At the r2SCAN level, Pd5Sn2Y2 (P4/mmm) shows an absorption of a small sphere in water (400 to 700 nm) of 19 μm²/μm³ and an absorption of a small sphere in water (700 to 1350 nm) of 4.0 μm²/μm³.
According to r2SCAN, NTi3Tl (Pm-3m) has an interband ε2 (0.5 eV) of 59, an interband ε2 (0.75 eV) of 42, an interband ε2 (1 eV) of 32, an interband ε2 (1.25 eV) of 23, an interband ε2 (1.5 eV) of 21 and an interband ε2 (2 eV) of 17.